Simulation summary

ordered Mg0.5Cd0.5Sc (P4/mmm) by PBEsol → elastic stiffness c13 57.32 GPa, elastic stiffness c33 78.37 GPa, elastic stiffness c44 64.10 GPa, direction-averaged Drude plasma frequency 3.294 eV, basal-plane Drude plasma energy ħω_p 2.893 eV, unscreened plasma frequency along c 3.977 eV
Zr2ZnGa (P4/mmm) by PBEsol → elastic stiffness c13 96.41 GPa, elastic stiffness c33 156.5 GPa, elastic stiffness c44 88.52 GPa, direction-averaged Drude plasma frequency 4.375 eV, basal-plane Drude plasma energy ħω_p 4.966 eV, unscreened plasma frequency along c 2.843 eV
Ag2GaScS4 (I-4) by PBEsol → elastic stiffness c13 63.51 GPa, elastic stiffness c33 86.84 GPa, elastic stiffness c44 15.34 GPa, ν_VRH 0.410, polycrystalline longitudinal sound velocity 4.477 km/s, vt (polycrystal) 1.747 km/s
ordered W0.5Mo0.5Pt (P4/mmm) by PBEsol → elastic stiffness c13 219.3 GPa, elastic stiffness c33 503.6 GPa, elastic stiffness c44 205.2 GPa, ν_VRH 0.281, polycrystalline longitudinal sound velocity 5.337 km/s, vt (polycrystal) 2.944 km/s
Hf2TiS3Se3 (P3m1) by r2SCAN+rVV10 → elastic stiffness c13 9.06 GPa, elastic stiffness c33 37.60 GPa, elastic stiffness c44 11.27 GPa, ν_VRH 0.216
K2PbF2Cl2 (I4/mmm) by PBEsol → elastic stiffness c13 10.70 GPa, elastic stiffness c33 35.29 GPa, elastic stiffness c44 5.85 GPa, ν_VRH 0.312, polycrystalline longitudinal sound velocity 3.380 km/s, vt (polycrystal) 1.767 km/s
RbPbIrH6 (P3m1) by PBEsol → elastic stiffness c13 7.37 GPa, elastic stiffness c33 21.05 GPa, elastic stiffness c44 5.71 GPa, ν_VRH 0.279, polycrystalline longitudinal sound velocity 2.232 km/s, vt (polycrystal) 1.235 km/s
Ba2ScO3Cl (P4/nmm) by PBEsol → elastic stiffness c13 41.96 GPa, elastic stiffness c33 94.59 GPa, elastic stiffness c44 29.70 GPa, ν_VRH 0.274, polycrystalline longitudinal sound velocity 4.873 km/s, vt (polycrystal) 2.719 km/s
Fe2Ni2Tl (R-3m) by PBEsol → elastic stiffness c13 118.5 GPa, elastic stiffness c33 178.7 GPa, elastic stiffness c44 42.87 GPa, maximum site-projected spin moment 2.690 μ_B, ν_VRH 0.405, polycrystalline longitudinal sound velocity 4.250 km/s
Ba3Ti2Te6 (I4/mmm) by PBEsol → elastic stiffness c13 19.00 GPa, elastic stiffness c33 56.53 GPa, elastic stiffness c44 7.38 GPa, maximum site-projected spin moment 0.602 μ_B, ν_VRH 0.335, polycrystalline longitudinal sound velocity 3.113 km/s
MgTaRh2 (P4/mmm) by PBEsol → elastic stiffness c13 114.4 GPa, elastic stiffness c33 170.0 GPa, elastic stiffness c44 78.91 GPa, direction-averaged Drude plasma frequency 5.212 eV, basal-plane Drude plasma energy ħω_p 4.220 eV, unscreened plasma frequency along c 6.773 eV
NbPt (P4/mmm) by HISS → elastic stiffness c13 159.6 GPa, elastic stiffness c33 497.8 GPa, elastic stiffness c44 175.0 GPa, ν_VRH 0.269, polycrystalline longitudinal sound velocity 5.534 km/s, vt (polycrystal) 3.112 km/s
GaPTe2 (R-3m) by PBEsol → elastic stiffness c13 40.50 GPa, elastic stiffness c33 74.36 GPa, elastic stiffness c44 56.08 GPa, ν_VRH 0.232, polycrystalline longitudinal sound velocity 3.963 km/s, vt (polycrystal) 2.341 km/s
Mg3Be3Se4Te2 (P3m1) by PBEsol → elastic stiffness c13 32.33 GPa, elastic stiffness c33 115.6 GPa, elastic stiffness c44 15.81 GPa, ν_VRH 0.319, polycrystalline longitudinal sound velocity 4.523 km/s, vt (polycrystal) 2.331 km/s
MgMoCu2 (P4/mmm) by r2SCAN → elastic stiffness c13 108.0 GPa, elastic stiffness c33 163.7 GPa, elastic stiffness c44 105.8 GPa, ν_VRH 0.298, polycrystalline longitudinal sound velocity 5.402 km/s, vt (polycrystal) 2.897 km/s
PbBi2S4 (R-3m) by LDA → elastic stiffness c13 32.18 GPa, elastic stiffness c33 59.90 GPa, elastic stiffness c44 37.67 GPa, ν_VRH 0.243
Ti2ZnSi (P4/mmm) by HSE06 → elastic stiffness c13 72.96 GPa, elastic stiffness c33 223.0 GPa, elastic stiffness c44 97.96 GPa, ν_VRH 0.327, polycrystalline longitudinal sound velocity 5.986 km/s, vt (polycrystal) 3.035 km/s
RbLiTeCl6 (P312) by PBEsol+D3 (remark: doubtful: it relaxed to a cell whose proportions differ from the given one's by over 8%) → elastic stiffness c13 12.80 GPa, elastic stiffness c33 13.90 GPa, elastic stiffness c44 8.13 GPa, ν_VRH 0.357, polycrystalline longitudinal sound velocity 2.883 km/s, vt (polycrystal) 1.358 km/s
Ni5In (P-62m) by PBEsol → elastic stiffness c13 130.6 GPa, elastic stiffness c33 330.9 GPa, elastic stiffness c44 63.17 GPa, maximum site-projected spin moment 0.366 μ_B, ν_VRH 0.344, polycrystalline longitudinal sound velocity 5.310 km/s
TiZnAl (P-6m2) by HSEsol → elastic stiffness c13 59.91 GPa, elastic stiffness c33 237.0 GPa, elastic stiffness c44 105.0 GPa, ν_VRH 0.197, polycrystalline longitudinal sound velocity 6.980 km/s, vt (polycrystal) 4.288 km/s
InMnVBr6 (P312) by PBEsol → elastic stiffness c13 11.76 GPa, elastic stiffness c33 15.29 GPa, elastic stiffness c44 9.58 GPa, ν_VRH 0.283, polycrystalline longitudinal sound velocity 2.577 km/s, vt (polycrystal) 1.418 km/s
TiIn3 (I4/mmm) by HSE12s → elastic stiffness c13 45.47 GPa, elastic stiffness c33 141.6 GPa, elastic stiffness c44 41.70 GPa, ν_VRH 0.273, polycrystalline longitudinal sound velocity 4.307 km/s, vt (polycrystal) 2.405 km/s
EuTi2Ir2 (I4/mmm) by r2SCAN → elastic stiffness c13 109.9 GPa, elastic stiffness c33 197.9 GPa, elastic stiffness c44 32.49 GPa, maximum site-projected spin moment 6.846 μ_B, ν_VRH 0.386, polycrystalline longitudinal sound velocity 4.118 km/s
Cs2AuH5 (I4mm) by PBEsol+D3 → elastic stiffness c13 10.37 GPa, elastic stiffness c33 20.66 GPa, elastic stiffness c44 5.51 GPa, ν_VRH 0.329, polycrystalline longitudinal sound velocity 2.128 km/s, vt (polycrystal) 1.074 km/s
Sc2TeSe (P-6m2) by PBEsol → elastic stiffness c13 70.05 GPa, elastic stiffness c33 135.9 GPa, elastic stiffness c44 73.05 GPa, direction-averaged Drude plasma frequency 2.986 eV, basal-plane Drude plasma energy ħω_p 2.858 eV, unscreened plasma frequency along c 3.225 eV